Simulation summary

According to PBEsol, cerium iron oxide (CeFeO3) (space group R-3c) (remark: doubtful) has a density of electronic states g(E) within roughly 0.2 eV on either side of the Fermi level of 1.495 states/eV per atom, a spin polarization near the Fermi level of -76.41 % and a highest spin moment of any atom of 2.197 Bohr magnetons.
According to PBEsol+SOC, europium silver silicide (EuAg2Si2) (space group I4/mmm) has a density of electronic states g(E) within roughly 0.2 eV on either side of the Fermi level of 1.125 states/eV per atom, a highest spin moment of any atom of 6.398 Bohr magnetons and a largest magnitude of the atomic orbital moment μL of 0.521 Bohr magnetons.
According to optB88-vdW, NiAs-type niobium monosulfide (under uniaxial strain of -0.75% in the [11-20] direction) has a density of electronic states g(E) within roughly 0.2 eV on either side of the Fermi level of 0.706 states/eV per atom, an average Fermi velocity of 4.975 10⁵ m/s, a strain energy Es of 0.435 meV atom⁻¹ and a σ (uniaxial, tension positive) of -1.275 GPa.
According to LDA, calcium palladium fluoride (CaPdF5) (space group Immm) has a density of electronic states g(E) within roughly 0.2 eV on either side of the Fermi level of 0.242 states/eV per atom.
According to MS-B86bl, titanium niobium silicide (TiNb2Si2) (space group P4/mbm) has a density of electronic states g(E) within roughly 0.2 eV on either side of the Fermi level of 0.267 states/eV per atom.
According to HISS, Ca3NbAu4 intermetallic (space group P4/mmm) has a density of electronic states g(E) within roughly 0.2 eV on either side of the Fermi level of 0.586 states/eV per atom.
According to LDA, MnFeNi2 intermetallic (space group Pmmm) (remark: not the ground state) has a density of electronic states g(E) within roughly 0.2 eV on either side of the Fermi level of 1.352 states/eV per atom, an average Fermi velocity of 2.117 10⁵ m/s, a spin polarization near the Fermi level of 33.47 % and a highest spin moment of any atom of 2.283 Bohr magnetons.
At the SCAN level, Cr3Al4 intermetallic (space group I4/mmm) (biaxial ε∥ = -0.8%, (001) plane) shows a density of electronic states g(E) within roughly 0.2 eV on either side of the Fermi level of 0.326 states/eV per atom, a spin polarization near the Fermi level of -18.86 %, a highest spin moment of any atom of 2.259 Bohr magnetons, a strain energy Es of 1.173 meV atom⁻¹ and an average in-plane stress (tensile positive) of -2.194 GPa.
At the r²SCAN+rVV10 level, lead niobium tin oxide (Pb2NbSnO6) (space group P4/mmm) (remark: doubtful) shows a density of electronic states g(E) within roughly 0.2 eV on either side of the Fermi level of 0.440 states/eV per atom.
According to PBEsol, As4Te3 (space group R-3m) (+1.6% biaxial strain in the (0001) plane, other dimensions held) has a density of electronic states g(E) within roughly 0.2 eV on either side of the Fermi level of 0.096 states/eV per atom, a strain energy Es of 5.447 meV atom⁻¹ and an average in-plane stress (tensile positive) of 2.165 GPa.
At the r2SCAN level, Pt3S3TeSe2 (space group Cm) (+1.6% biaxial strain in the (001) plane, other dimensions held) shows a density of electronic states g(E) within roughly 0.2 eV on either side of the Fermi level of 0.119 states/eV per atom.
According to r2SCAN, Zr3Ga4 (space group Immm) (+0.5% biaxial strain in the (001) plane) has a density of electronic states g(E) within roughly 0.2 eV on either side of the Fermi level of 0.420 states/eV per atom, a strain energy Es of 0.665 meV atom⁻¹ and an average in-plane stress (tensile positive) of 1.278 GPa.
At the PBEsol level, Y3Se2S2 (space group C2/m) shows a density of electronic states g(E) within roughly 0.2 eV on either side of the Fermi level of 0.347 states/eV per atom.
According to r2SCAN, SrAg2Pt intermetallic (space group Cmcm) (with the lattice vectors of SrMg2Pt) has a density of electronic states g(E) within roughly 0.2 eV on either side of the Fermi level of 0.322 states/eV per atom.
According to r2SCAN, CoPt2Ni5 intermetallic (space group Cmmm) has a density of electronic states g(E) within roughly 0.2 eV on either side of the Fermi level of 1.052 states/eV per atom, a spin polarization near the Fermi level of -71.53 % and a highest spin moment of any atom of 1.998 Bohr magnetons.
At the HSE06 level, CrRu2Ir6 intermetallic (space group C2/m) shows a density of electronic states g(E) within roughly 0.2 eV on either side of the Fermi level of 0.634 states/eV per atom.
According to BEEF-vdW, MnFe2Pt2Pd5 intermetallic (space group P4/mmm) (with the lattice vectors of MnFe2Pt2Ni5) has a density of electronic states g(E) within roughly 0.2 eV on either side of the Fermi level of 0.893 states/eV per atom, a spin polarization near the Fermi level of -14.58 % and a highest spin moment of any atom of 3.309 Bohr magnetons.
At the r2SCAN level, Rh5Ni intermetallic (space group Cmmm) shows a density of electronic states g(E) within roughly 0.2 eV on either side of the Fermi level of 1.655 states/eV per atom, a G_VRH of 136.0 GPa, a VRH Young's modulus of 349.4 GPa, a ν_VRH of 0.285, a polycrystalline P-wave velocity of 6.144 km s⁻¹ and a polycrystalline transverse sound velocity of 3.371 km s⁻¹.
At the optB88-vdW+U level, EuCu2Al intermetallic (space group R-3m) shows a density of electronic states g(E) within roughly 0.2 eV on either side of the Fermi level of 0.514 states/eV per atom, an average Fermi velocity of 5.816 10⁵ m/s, a spin polarization near the Fermi level of 2.51 % and a highest spin moment of any atom of 6.752 Bohr magnetons.
According to r2SCAN, hafnium antimonide (HfSb) (space group R3m) has a density of electronic states g(E) within roughly 0.2 eV on either side of the Fermi level of 0.302 states/eV per atom, an average Fermi velocity of 2.958 10⁵ m/s and an energy relative to the P63/mmc phase of 59.58 meV atom⁻¹.
According to mBEEF, WRh7 intermetallic (space group Fm-3m) has a density of electronic states g(E) within roughly 0.2 eV on either side of the Fermi level of 0.775 states/eV per atom.
According to OFR2, RuCo5Cu2 (space group Immm) has a density of electronic states g(E) within roughly 0.2 eV on either side of the Fermi level of 1.074 states/eV per atom, a spin polarization near the Fermi level of -43.43 % and a highest spin moment of any atom of 1.731 Bohr magnetons.
At the rev-vdW-DF2 level, 2H-tantalum diselenide (space group P63/mmc) (under uniaxial strain of +1.2% in the [1-100] direction) shows a density of electronic states g(E) within roughly 0.2 eV on either side of the Fermi level of 0.824 states/eV per atom.
At the r2SCAN level, zirconium nitride (Zr4N3) (space group R3m) (+1.6% (0001) biaxial strain, out-of-plane dimension fixed) (remark: doubtful: the average over energy may be far from the value at the Fermi level itself, and can even change the other way) shows a density of electronic states g(E) within roughly 0.2 eV on either side of the Fermi level of 0.669 states/eV per atom.
According to LDA, CrIr3Ru2 intermetallic (space group Amm2) (under uniaxial strain of -1.5% in the [010] direction) has a density of electronic states g(E) within roughly 0.2 eV on either side of the Fermi level of 0.762 states/eV per atom.
According to HSE03, Y2TaNbPb2 (space group P-4m2) has a density of electronic states g(E) within roughly 0.2 eV on either side of the Fermi level of 0.814 states/eV per atom.
According to PBEsol, Cs2NaNbOF5 (space group I4mm) (+0.5% uniaxial strain along [110]) has a density of electronic states g(E) within roughly 0.2 eV on either side of the Fermi level of 0.539 states/eV per atom, a strain energy Es of -0.121 meV atom⁻¹ and a σ (uniaxial, tension positive) of 0.244 GPa.
At the PBEsol level, SrIr3Ga2 intermetallic (space group P6/mmm) (+3.38% shear deformation between [1-100] and [11-20]) (remark: doubtful) shows a density of electronic states g(E) within roughly 0.2 eV on either side of the Fermi level of 0.528 states/eV per atom.
At the OFR2 level, Pd3AuSn6 intermetallic (space group R-3m) shows a density of electronic states g(E) within roughly 0.2 eV on either side of the Fermi level of 0.334 states/eV per atom.
At the LDA level, GaAlNSb (space group P3m1) shows a density of electronic states g(E) within roughly 0.2 eV on either side of the Fermi level of 0.344 states/eV per atom.
According to PBEsol, Cr5Ir intermetallic (space group P4/mmm) has a density of electronic states g(E) within roughly 0.2 eV on either side of the Fermi level of 1.038 states/eV per atom, a spin polarization near the Fermi level of 1.93 % and a highest spin moment of any atom of 0.143 Bohr magnetons.
At the MGGAC level, La4Pb2O (space group I4/mmm) (-1.2% uniaxial strain along [100]) shows a density of electronic states g(E) within roughly 0.2 eV on either side of the Fermi level of 1.124 states/eV per atom.